First-principles data

ScHgPb in F-43m, start: r²SCAN by G₀W₀@r²SCAN → excited-electron lifetime at 2 eV from one-shot GW 1.4 fs, electron inelastic mean free path λ at 2 eV in the G0W0 approximation 0.7 nm, hot-hole lifetime at 2 eV (G0W0) 7.9 fs, hole IMFP at 2 eV (G0W0) 3.6 nm, electron inelastic mean free path λ at 5 eV in the G0W0 approximation 0.5 nm